Calculated properties

## YIrGa4 (space group Pmma)
r2SCAN results
interband ε2 (0.5 eV): 12
interband ε2 (0.75 eV): 18
interband ε2 (1 eV): 24
interband ε2 (1.25 eV): 29
interband ε2 (1.5 eV): 34
interband ε2 (2 eV): 31